DFT results

* C2Cl4N3Bi (space group Cmcm): TASK density of electronic states g(E) within roughly 0.4 eV on either side of the Fermi level 0.454 states/eV per atom
* Ti<sub>5</sub>Cr<sub>3</sub>C<sub>2</sub>N<sub>2</sub> (space group C2, #5), keeping the Ti<sub>5</sub>Mo<sub>3</sub>C<sub>2</sub>N<sub>2</sub> lattice: GGA-PBEsol density of electronic states g(E) within roughly 0.4 eV on either side of the Fermi level 0.802 states/eV per atom, spin polarization near the Fermi level 5.04 %, maximum spin magnetic moment on a single atom 1.066 μ_B
* W5Si3 (space group I4/mcm), +1.6% biaxial strain in the (110) plane: r2SCAN meta-GGA density of electronic states g(E) within roughly 0.4 eV on either side of the Fermi level 0.563 states/eV per atom, strain energy E<sub>s</sub> 11.78 meV atom⁻¹, mean in-plane normal stress in the tension-positive convention 7.797 GPa
* Zr3SnSe6Te2 (space group P1): rev-vdW-DF2 density of electronic states g(E) within roughly 0.4 eV on either side of the Fermi level 0.302 states/eV per atom
* ScCo2C (space group P6222): mBEEF density of electronic states g(E) within roughly 0.4 eV on either side of the Fermi level 0.789 states/eV per atom
* HfW<sub>4</sub>Se<sub>10</sub> (space group P-3m1, #164): rSCAN density of electronic states g(E) within roughly 0.4 eV on either side of the Fermi level 0.420 states/eV per atom
* Ni<sub>3</sub>Au<sub>4</sub> (space group I4/mmm, #139), ↑↓↑↓ spin stacking of (100) planes: r2SCAN meta-GGA density of electronic states g(E) within roughly 0.4 eV on either side of the Fermi level 1.137 states/eV per atom, maximum spin magnetic moment on a single atom 0.036 μ_B
* NiAuCuIn (space group P4<sub>2</sub>/mmc, #131): optB88-vdW density of electronic states g(E) within roughly 0.4 eV on either side of the Fermi level 0.426 states/eV per atom
* Nb2MoAl12 (space group Cm), -0.5% uniaxial strain along [010]: r2SCAN meta-GGA density of electronic states g(E) within roughly 0.4 eV on either side of the Fermi level 0.421 states/eV per atom, strain energy E<sub>s</sub> 0.292 meV atom⁻¹, axial stress under uniaxial loading (tensile positive) -0.985 GPa
* ordered NbSn<sub>1.5</sub>Ge<sub>0.5</sub> (space group Fdd2, #43): HSE06 hybrid DFT density of electronic states g(E) within roughly 0.4 eV on either side of the Fermi level 0.401 states/eV per atom
* ordered TiSe<sub>1.5</sub>Te<sub>0.5</sub> (space group P-6m2, #187): HSE06 hybrid DFT density of electronic states g(E) within roughly 0.4 eV on either side of the Fermi level 0.275 states/eV per atom
* Ru<sub>2</sub>Ir<sub>9</sub>Co (space group P4/mmm, #123), 3 GPa: BLYP density of electronic states g(E) within roughly 0.4 eV on either side of the Fermi level 1.032 states/eV per atom, spin polarization near the Fermi level -1.01 %, maximum spin magnetic moment on a single atom 0.611 μ_B
* Zr<sub>2</sub>TiCo<sub>3</sub>Cu<sub>6</sub> (space group Fmmm, #69), (001) in-plane biaxial strain of +0.8%: r2SCAN meta-GGA density of electronic states g(E) within roughly 0.4 eV on either side of the Fermi level 0.369 states/eV per atom, strain energy E<sub>s</sub> 1.059 meV atom⁻¹, mean in-plane normal stress in the tension-positive convention 1.673 GPa
* Hf<sub>3</sub>TiRh<sub>4</sub>Si<sub>4</sub> (space group Pm, #6): HSE06 hybrid DFT density of electronic states g(E) within roughly 0.4 eV on either side of the Fermi level 0.458 states/eV per atom
* MnPd<sub>2</sub>Pt<sub>9</sub> (space group P4/mmm, #123): GGA-PBEsol density of electronic states g(E) within roughly 0.4 eV on either side of the Fermi level 1.259 states/eV per atom, spin polarization near the Fermi level 12.47 %, G<sub>VRH</sub> 83.21 GPa, E<sub>VRH</sub> 225.6 GPa, elastic modulus C<sub>11</sub> 336.2 GPa, elastic modulus C<sub>12</sub> 229.8 GPa
* FeBi<sub>3</sub>O<sub>7</sub> (space group C222<sub>1</sub>, #20): GGA-PBEsol (remark: not the ground state) density of electronic states g(E) within roughly 0.4 eV on either side of the Fermi level 0.318 states/eV per atom, spin polarization near the Fermi level 5.38 %, maximum spin magnetic moment on a single atom 2.119 μ_B